First-principles data

[r2SCAN+rVV10] bare Ru(0001) slab, inhibitor layer of trichloro(propyl)silane (bound by Si(nPr)Cl3 → SiC3H7Cl* + 2 Cl*), A = 1.57 nm², θ = 0.6 molecules nm⁻² (remark: the first product reacted further): mean length of the Si-Ru bonds to the surface = 2.35 Å, mean length of the Cl-Ru bonds to the surface = 2.51 Å, mean Bader charge of a molecule's largest adsorbed fragment = 0.28 e, change in the cell's dipole moment from the uninhibited surface (positive if its positive end points outward) = 0.37 e Å